We ran PBE0-D3(BJ) on gaseous SiCl2(NH2Me) and found that its dipole moment μ is 5.86 D, its ε_HOMO is -6.38 eV, its calculated HOMO-LUMO energy gap is 5.55 eV, its zero-point correction is 187.4 kJ mol⁻¹, its standard molar entropy at 298 K is 367 J/(mol K) and its harmonic frequency of the strongest IR band is 436 cm-1.
We ran rev-vdW-DF2//PBE0-D3(BJ) on the gas-phase reaction SiHCl3 → SiCl3 + H (remark: not checked against measurements) and found that its enthalpy change for the reaction at 298 K is 367.6 kJ mol⁻¹.
When gaseous Ir(dmae)⁻ (quartet, anion of: (2-dimethylaminoethoxo)iridium) is calculated with ωB97X-D3(BJ) (remark: a ground state's spin is unsure), the Ir-O internuclear distance is 2.080 Å, the Ir-N internuclear distance is 2.387 Å and the angle subtended at Ir by N and O is 79 deg.
We ran RPBE + Boltzmann transport on Mo2CoB2 (space group Immm) (remark: the same calculation in r2SCAN missed its lab check) and found that its a-axis phonon-limited resistivity at 373 K is 29.0 uOhm cm, its phonon-limited electrical resistivity along b at 373 K is 22.5 uOhm cm, its ρc(373 K), phonon-limited is 37.8 uOhm cm and its phonon-limited electrical resistivity at 373 K, averaged over directions is 28.5 uOhm cm.
We ran r2SCAN on an O atom (bonded to 2 In and 1 Ga at 1.84 to 2.30 Å) in amorphous mixed oxide of indium, gallium and zinc in the atomic proportions 2:2:1 (pristine structure from quench run 1) (remark: such values missed their lab check; a learned potential made the glass) and found that its electric quadrupole coupling constant C_Q of the O-17 nucleus is 5.17 MHz and its EFG asymmetry parameter η is 0.37.
When the reaction H2O(g) → OH* + H* (dissociative adsorption; OH goes to the Ga atom and H to the N atom) at two bonded surface atoms (bare Ga and bare N) on GaN(10-10) surface without adsorbates (lateral cell area of 1.32 nm²) is calculated with RPBE//r²SCAN+rVV10 (remark: not checked against measurements), the reaction energy ΔE, separated reactants → product is -1.92 eV.
We ran B2GP-PLYP-D3(BJ)//ωB97X-D3(BJ) on the gas-phase ion-pair formation e⁻ + Al(acac)2 → Al(acac)⁺ + acac⁻ + e⁻ (acac: acetylacetonato) (remark: not checked against measurements) and found that its thermodynamic energy threshold E_thr at 0 K is 8.68 eV.
We ran r²SCAN-D4/SMD//B3LYP-D4 on the aqueous cleavage of the Ge-S bond of Ge(OH)3-SGeH3 (a cluster model of sulfur-passivated germanium) by HF2⁻ (3 extra explicit H2O, [etchant] = 1 M, associative pathway) (remark: this method missed its lab check; the change with temperature is unreliable) and found that its per-bond log10 TST rate (rate in s⁻¹) for 1 M etchant at T = 80 °C is 3.8.
When the gas-phase reaction SnCl3(NHMe) → SnCl3 + NHMe is calculated with a collision-limit estimate on ωB97M-V//PBE0-D3(BJ) (remark: not checked against measurements), the log10 k∞ (s⁻¹), upper bound, 200 °C is -10.7, the log10 k∞ (s⁻¹), upper bound, 300 °C is -5.6 and the log10 k∞ (s⁻¹), upper bound, 400 °C is -2.0.
When a slab model of the tetragonal HfO2 (112) surface (P42/nmc, free-standing, 8 cation layers) (indexing cell 3.6 Å × 3.6 Å × 5.2 Å, HF uptake of 3 per 36 Å² per side) is calculated with r²SCAN+rVV10 (remark: not checked against measurements; it may have no barrier to the lower form; sensitive to the arrangement of H; only metastable), the magnitude of the vacuum potential step across the slab is 0.01 eV and the change in ionization potential relative to the bare film (from the bulk VBM, averaged over both surfaces) is 1.66 eV.
We ran binary-encounter-Bethe (BEB) theory on Hartree-Fock orbitals with an ωB97M-V threshold on gaseous AlMe2(hfac) (name: (hexafluoroacetylacetonato)dimethylaluminium) (remark: not checked against measurements) and found that its Maxwellian-averaged ionization rate coefficient at an electron temperature of 2 eV is 2.6e-16 m³/s, its Maxwellian-averaged ionization rate coefficient at an electron temperature of 3 eV is 2.4e-15 m³/s, its Maxwellian-averaged ionization rate coefficient at an electron temperature of 5 eV is 1.8e-14 m³/s and its Maxwellian-averaged ionization rate coefficient at an electron temperature of 10 eV is 1.1e-13 m³/s.
We ran r2SCAN on indium phosphide (space group F-43m) (pulled along [111] under a steady isostatic pressure of 8 GPa, otherwise free to deform, stress and strain zeroed after pressurization) and found that its ΔV/V0 at 1% tensile strain is 0.4 %, its ΔV/V0 at 2.5% tensile strain is 1.0 %, its ΔV/V0 at 5% tensile strain is 2.0 %, its ΔV/V0 at 7.5% tensile strain is 3.1 %, its ΔV/V0 at 10% tensile strain is 4.2 % and its ΔV/V0 at 12.5% tensile strain is 5.5 %.